We ran HSE06 on the NbPt2(110) surface in I4/mmm, tetragonal (4.8 Å thick film) and found that its computed band gap is 0.0 eV.
When Na3BaSr2AsSb2 in Amm2, orthorhombic is calculated with MS0, the computed band gap is 1.4 eV.
We ran HSE06 on the (11-20) surface of AuAgCuIn in P3m1 (8.9 Å film) and found that its computed band gap is 0.0 eV.
When the Ni3Sb2As2(010) surface in P2_1/c, monoclinic (12.7 Å thick film) is calculated with HSE06, the computed band gap is 0.0 eV.
When the (100) surface of In3Ga2Te3Se2 in I4/mmm (4.2 Å film) is calculated with HSE06, the computed band gap is 0.0 eV.
When Na2CdCl4 in Cmmm, orthorhombic is calculated with PBEsol, the computed band gap is 3.9 eV.
We ran LDA (VWN) on SnPtS4 in P2/m, monoclinic and found that its computed band gap is 0.9 eV.
When Cu2ZnSiS4 in Pmn21 is calculated with PBEsol, the computed band gap is 1.4 eV. As measured, Cu2ZnSiS4 (Pmn21) has a band gap of 3.25 eV (orthorhombic, wurtzite-derived).